First-principles data

| compound | symmetry | system | method | remark | result |
|---|---|---|---|---|---|
| Bi4AgPd3Sr2 | P-4m2, no. 115 | - | hybrid DFT (HSE06) | doubtful: it includes the strain energy of another functional's geometry | formation energy -0.65 eV/atom |
| Hf3Nb3GeSi2 | P-62m, no. 189 | constrained to the Zr3Hf3GeSi2 lattice | PBEsol+DMFT | - | largest lasting moment of a d shell in the paramagnet 0.094 μB; largest instantaneous moment of a d shell 1.720 μB; mass enhancement of the quasiparticles 1.072 |
| TlCdSbS | R3m, no. 160 | - | DFT (PBEsol) | without LO-TO splitting | highest zone-center phonon 229 cm-1 |
| Cu3AgPd2 | Fddd, no. 70 | - | EAM (force field) | without LO-TO splitting | highest zone-center phonon 223 cm-1 |
| Ga3Ir4FeLa2 | P-4m2, no. 115 | - | PET-OMat-S (machine-learned potential) | not the ground state | lowest optical phonon at the zone centre (negative if imaginary) 44.29 cm⁻¹ |
| LiGaS2 (lithium thiogallate) | P-4m2, no. 115 | - | PBE0 | doubtful: it includes the strain energy of another functional's geometry | energy relative to the I-42d order 26.13 meV/atom |
| Pd18Ta2Cd3Li | I4mm, no. 107 | - | HSE12s | - | density of states within about 0.4 eV of the Fermi level 0.420 states/eV per atom |
| TaTi2C | P63/mmc, no. 194 | under 5 GPa pressure | hybrid DFT (HSE06) | - | density of states within about 0.2 eV of the Fermi level 0.623 states/eV per atom |